Computed values

- alpha-cristobalite SiO₂ (101) surface carrying 4.9 × 10¹⁴ single silanols/cm², band of the bend of CH bonded to two C and Ru (the 2nd highest in wavenumber of 5 such; one mode per cell) at the reacting site before the step O-Ru(C5H5)* + HCOOH → O-Ru(O2CH)* + CpH (earlier: RuCp2 binds at O-H and loses Cp as CpH), simulation cell of 1.6 nm²: PBEsol (remark: not checked against measurements; rough, from few k-points) IR intensity per cell summed over both in-plane directions 0.1 km/mol